Calculated properties

- orthorhombic ZrTi2As in Cmcm: DFT-r2SCAN orbital-resolved DOS at E_F for Zr 4d (eV⁻¹ per Zr atom) 0.54, orbital-resolved DOS at E_F for Ti 3d (eV⁻¹ per Ti atom) 0.94, orbital-resolved DOS at E_F for As 4s (eV⁻¹ per As atom) 0.009, orbital-resolved DOS at E_F for As 4p (eV⁻¹ per As atom) 0.045
- trigonal ordered W0.75Mo0.25Fe2 in P3m1: DFT-r2SCAN orbital-resolved DOS at E_F for W 5d (eV⁻¹ per W atom) 0.71, orbital-resolved DOS at E_F for Mo 4d (eV⁻¹ per Mo atom) 0.76, orbital-resolved DOS at E_F for Fe 3d (eV⁻¹ per Fe atom) 0.56
- orthorhombic MnCoAs2 in Pmc21: DFT-r2SCAN orbital-resolved DOS at E_F for Mn 3d (eV⁻¹ per Mn atom) 0.61, orbital-resolved DOS at E_F for Co 3d (eV⁻¹ per Co atom) 0.78, orbital-resolved DOS at E_F for As 4s (eV⁻¹ per As atom) 0.040, orbital-resolved DOS at E_F for As 4p (eV⁻¹ per As atom) 0.25
- tetragonal YPd2Al2 in I4/mmm: DFT-r2SCAN orbital-resolved DOS at E_F for Y 4d (eV⁻¹ per Y atom) 0.79, orbital-resolved DOS at E_F for Pd 4d (eV⁻¹ per Pd atom) 0.23, orbital-resolved DOS at E_F for Al 3p (eV⁻¹ per Al atom) 0.49
- Ca2Sc2Si2O in I4/mmm: DFT-r2SCAN orbital-resolved DOS at E_F for Ca 3d (eV⁻¹ per Ca atom) 0.023, orbital-resolved DOS at E_F for Sc 3d (eV⁻¹ per Sc atom) 0.12, orbital-resolved DOS at E_F for Si 3p (eV⁻¹ per Si atom) 0.15, orbital-resolved DOS at E_F for O 2p (eV⁻¹ per O atom) 0.018
- trigonal CoTeS in P3m1: r²SCAN+rVV10 orbital-resolved DOS at E_F for Co 3d (eV⁻¹ per Co atom) 0.58, orbital-resolved DOS at E_F for Te 5s (eV⁻¹ per Te atom) 0.011, orbital-resolved DOS at E_F for Te 5p (eV⁻¹ per Te atom) 0.35, orbital-resolved DOS at E_F for S 3p (eV⁻¹ per S atom) 0.40
- trigonal Y3SbSe2 in P-3m1: r²SCAN+rVV10 orbital-resolved DOS at E_F for Y 4d (eV⁻¹ per Y atom) 0.64, orbital-resolved DOS at E_F for Sb 5s (eV⁻¹ per Sb atom) 0.005, orbital-resolved DOS at E_F for Sb 5p (eV⁻¹ per Sb atom) 0.088, orbital-resolved DOS at E_F for Se 4p (eV⁻¹ per Se atom) 0.064
- ScMg2TiCu4 in P4/mmm: DFT-r2SCAN orbital-resolved DOS at E_F for Sc 3d (eV⁻¹ per Sc atom) 1.13, orbital-resolved DOS at E_F for Ti 3d (eV⁻¹ per Ti atom) 1.97, orbital-resolved DOS at E_F for Cu 3d (eV⁻¹ per Cu atom) 0.13
- orthorhombic ordered Hf0.5Zr0.5Ir in Cmcm: DFT-r2SCAN orbital-resolved DOS at E_F for Hf 5d (eV⁻¹ per Hf atom) 0.26, orbital-resolved DOS at E_F for Zr 4d (eV⁻¹ per Zr atom) 0.21, orbital-resolved DOS at E_F for Ir 5d (eV⁻¹ per Ir atom) 0.20
- tetragonal Sr2Mg3GaSn4 in P-4m2: DFT-r2SCAN orbital-resolved DOS at E_F for Sr 4d (eV⁻¹ per Sr atom) 0.11, orbital-resolved DOS at E_F for Ga 4s (eV⁻¹ per Ga atom) 0.21, orbital-resolved DOS at E_F for Ga 4p (eV⁻¹ per Ga atom) 0.13, orbital-resolved DOS at E_F for Sn 5s (eV⁻¹ per Sn atom) 0.051, orbital-resolved DOS at E_F for Sn 5p (eV⁻¹ per Sn atom) 0.27
- NiIrSb6 in C2/m: r²SCAN+rVV10 orbital-resolved DOS at E_F for Ni 3d (eV⁻¹ per Ni atom) 0.69, orbital-resolved DOS at E_F for Ir 5d (eV⁻¹ per Ir atom) 0.37, orbital-resolved DOS at E_F for Sb 5s (eV⁻¹ per Sb atom) 0.077, orbital-resolved DOS at E_F for Sb 5p (eV⁻¹ per Sb atom) 0.24
- cubic YAg2In in Fm-3m: DFT-r2SCAN orbital-resolved DOS at E_F for Y 4d (eV⁻¹ per Y atom) 0.73, orbital-resolved DOS at E_F for Ag 4d (eV⁻¹ per Ag atom) 0.044, orbital-resolved DOS at E_F for In 5s (eV⁻¹ per In atom) 0.019, orbital-resolved DOS at E_F for In 5p (eV⁻¹ per In atom) 0.33
- tetragonal Y2CoCuC in P4/mmm: DFT-r2SCAN orbital-resolved DOS at E_F for Y 4d (eV⁻¹ per Y atom) 0.48, orbital-resolved DOS at E_F for Co 3d (eV⁻¹ per Co atom) 0.54, orbital-resolved DOS at E_F for Cu 3d (eV⁻¹ per Cu atom) 0.069, orbital-resolved DOS at E_F for C 2p (eV⁻¹ per C atom) 0.11
- tetragonal HfPd6Zn in P4/mmm: DFT-r2SCAN orbital-resolved DOS at E_F for Hf 5d (eV⁻¹ per Hf atom) 0.45, orbital-resolved DOS at E_F for Pd 4d (eV⁻¹ per Pd atom) 0.57, orbital-resolved DOS at E_F for Zn 3d (eV⁻¹ per Zn atom) 0.014
- AuCu3-type GdSn3: DFT-r2SCAN orbital-resolved DOS at E_F for Gd 5d (eV⁻¹ per Gd atom) 0.51, orbital-resolved DOS at E_F for Gd 4f (eV⁻¹ per Gd atom) 0.16, orbital-resolved DOS at E_F for Sn 5s (eV⁻¹ per Sn atom) 0.099, orbital-resolved DOS at E_F for Sn 5p (eV⁻¹ per Sn atom) 0.41
- Ba2Rh4InSn3 in P-4m2: DFT-r2SCAN orbital-resolved DOS at E_F for Ba 5d (eV⁻¹ per Ba atom) 0.46, orbital-resolved DOS at E_F for Rh 4d (eV⁻¹ per Rh atom) 0.53, orbital-resolved DOS at E_F for In 5s (eV⁻¹ per In atom) 0.078, orbital-resolved DOS at E_F for In 5p (eV⁻¹ per In atom) 0.43, orbital-resolved DOS at E_F for Sn 5s (eV⁻¹ per Sn atom) 0.053, orbital-resolved DOS at E_F for Sn 5p (eV⁻¹ per Sn atom) 0.47
- orthorhombic Sc4In3Sn in Pmm2: DFT-r2SCAN orbital-resolved DOS at E_F for Sc 3d (eV⁻¹ per Sc atom) 1.27, orbital-resolved DOS at E_F for In 5s (eV⁻¹ per In atom) 0.014, orbital-resolved DOS at E_F for In 5p (eV⁻¹ per In atom) 0.38, orbital-resolved DOS at E_F for Sn 5s (eV⁻¹ per Sn atom) 0.010, orbital-resolved DOS at E_F for Sn 5p (eV⁻¹ per Sn atom) 0.23
- orthorhombic Ba2BiCuS5 in Cmc21: r²SCAN+rVV10 orbital-resolved DOS at E_F for Ba 5d (eV⁻¹ per Ba atom) 0.047, orbital-resolved DOS at E_F for Bi 6s (eV⁻¹ per Bi atom) 0.091, orbital-resolved DOS at E_F for Bi 6p (eV⁻¹ per Bi atom) 0.017, orbital-resolved DOS at E_F for Cu 3d (eV⁻¹ per Cu atom) 0.64, orbital-resolved DOS at E_F for S 3p (eV⁻¹ per S atom) 0.52
- tetragonal ErAu2 in I4/mmm: DFT-r2SCAN orbital-resolved DOS at E_F for Er 5d (eV⁻¹ per Er atom) 0.50, orbital-resolved DOS at E_F for Au 5d (eV⁻¹ per Au atom) 0.031
- tetragonal Ni5Ir3 in P4/mmm: DFT-r2SCAN orbital-resolved DOS at E_F for Ni 3d (eV⁻¹ per Ni atom) 1.35, orbital-resolved DOS at E_F for Ir 5d (eV⁻¹ per Ir atom) 0.79
- Hf2BTe in R-3m: DFT-r2SCAN orbital-resolved DOS at E_F for Hf 5d (eV⁻¹ per Hf atom) 0.57, orbital-resolved DOS at E_F for B 2p (eV⁻¹ per B atom) 0.15, orbital-resolved DOS at E_F for Te 5s (eV⁻¹ per Te atom) 0.008, orbital-resolved DOS at E_F for Te 5p (eV⁻¹ per Te atom) 0.17
- orthorhombic La5Al2Te2 in Cmce: r²SCAN+rVV10 orbital-resolved DOS at E_F for La 5d (eV⁻¹ per La atom) 0.93, orbital-resolved DOS at E_F for La 4f (eV⁻¹ per La atom) 0.071, orbital-resolved DOS at E_F for Al 3p (eV⁻¹ per Al atom) 0.23, orbital-resolved DOS at E_F for Te 5s (eV⁻¹ per Te atom) 0.007, orbital-resolved DOS at E_F for Te 5p (eV⁻¹ per Te atom) 0.065
- MgTiRhZn in F-43m: DFT-r2SCAN orbital-resolved DOS at E_F for Ti 3d (eV⁻¹ per Ti atom) 1.79, orbital-resolved DOS at E_F for Rh 4d (eV⁻¹ per Rh atom) 0.38, orbital-resolved DOS at E_F for Zn 3d (eV⁻¹ per Zn atom) 0.027
- monoclinic Sc3PTe2 in C2/c: DFT-r2SCAN orbital-resolved DOS at E_F for Sc 3d (eV⁻¹ per Sc atom) 1.06, orbital-resolved DOS at E_F for P 3p (eV⁻¹ per P atom) 0.050, orbital-resolved DOS at E_F for Te 5s (eV⁻¹ per Te atom) 0.005, orbital-resolved DOS at E_F for Te 5p (eV⁻¹ per Te atom) 0.068